First-principles data

Formula, Symmetry, Method, Result
Ca2Rh3GaGe4, P-4m2, DFT (r2SCAN), nearest neighbours (Rh–Ge) 2.46 Å; nearest neighbours (Ga–Ge) 2.56 Å; nearest neighbours (Ca–Ge) 3.17 Å
orthorhombic Sr4FeRuO8 (strontium iron ruthenium oxide), Cmmm, r2SCAN+U, distance to the next valence band of its spin 0.14 eV
tetragonal RaSeS2, P-42_1m, r2SCAN+rVV10, quadrupole coupling size (S) 41.0 MHz; highest NQR line (S) 20.6 MHz
Ca3TeO4Br2, Amm2, DFT (r2SCAN), mean Bader charge (Ca) 1.60 e; mean Bader charge (Te) 2.30 e; mean Bader charge (Br) -0.83 e; mean Bader charge (O) -1.36 e